Calculated properties

compound  space group  theory  remark  ΔHf [eV/atom]
Pb2Zn2AsP2Sb  P1  HSE06  doubtful: it includes the strain energy of another functional's geometry  -0.03
Sc2CI2  P-3m1  SCAN+rVV10  -  -1.23
VZr2Hf3N6  P3m1  rSCAN  doubtful: it includes the strain energy of another functional's geometry  -1.76
Mg2Zn5S5Se2  R3m  PET-OMat-S (machine-learned potential)  -  -0.95